Computed values

Compound; Space group; Case; Method; Remark; Result
gaseous MnMe; -; name: methylmanganese; ωB97M-V//ωB97X-D3(BJ); "the quintet is spin-contaminated, so the true gap may differ much; a ground state's spin is unsure"; electronic energy of the quintet relative to the septet -0.18 eV
the gas-phase dissociative ionization e⁻ + V(NMe2)3 → V(NMe2)2 + NMe2⁺ + 2 e⁻; -; -; r2SCAN-D4//ωB97X-D3(BJ); "not checked against measurements; a ground state's spin is unsure; the ion is taken intact, though it has a lower isomer"; thermochemical threshold energy at 0 K 11.63 eV
a-SiO2 (4.1 OH/nm²); -; band of the O-H stretch of weakly hydrogen-bonded OH bonded to Si (one mode per cell) at the reacting site before the step O-H* + HfCl4 → O-HfCl3* + HCl, 1.5 nm² supercell; PBEsol; one small patch, and a learned potential made the glass; mean length of the stretching bonds 0.979 Å
the aqueous oxidation of the In-N bond of InCl2(H2O)-NH2 (a cluster model of InN) by H2O2; -; 3 further explicit waters, etchant at 1 mol/L, multistep oxidation; r2SCAN-D4/SMD//B3LYP-D4; "this method missed its lab check; includes the metal's uptake of water; the metal may hold too few waters"; "Gibbs energy of the reactant complex relative to the separated reactants (25 °C) -4.3 kJ/mol; Gibbs energy of the intermediate relative to the separated reactants (with the bond whole and a new group other than water on the metal, 25 °C) -21.0 kJ/mol; Gibbs energy of the second transition state relative to the separated reactants (In-O forms, N-O forms, In-N breaks and O-O breaks, 25 °C) 80.0 kJ/mol; Gibbs energy of the product complex relative to the separated reactants (25 °C) -94.5 kJ/mol"
TiPt8; I4/mmm; averaged over orientations, single crystal with fully diffuse surfaces; RPBE + a Boltzmann size-effect model; "not checked against measurements; its bulk resistivity comes from a calculation that missed its lab check"; "thin-film resistivity at 295 K (5 nm thick) 21.6 μΩ cm; thin-film resistivity at 295 K (10 nm thick) 17.4 μΩ cm; thin-film resistivity at 295 K (20 nm thick) 15.2 μΩ cm; thin-film resistivity at 295 K (50 nm thick) 13.9 μΩ cm"
electron-induced loss of a singly charged fluorine cation from gas-phase SiF2Cl2 leaving neutral SiFCl2 and 2 free electrons; -; -; r2SCAN-D4//ωB97X-D3(BJ); not checked against measurements; thermochemical threshold energy at 0 K 24.11 eV
wurtzite AlN alloyed with Sc at 41.7% of the cation sites; -; (0001) thin film, in-plane biaxial strain 0%, one Al28Sc20N48 quasirandom supercell, homogeneous ferroelectric switching along the path through the planar h-BN-like configuration; r2SCAN+rVV10; not checked against measurements; "switching barrier 169.7 meV per formula unit; energy of the reversed state relative to the start, with the dopants left in place -2.6 meV per formula unit"
cubic gallium antimonide; -; indium substitutional on gallium (In_Ga); DD-RSH-CAM; -; only stable charge 0.00 e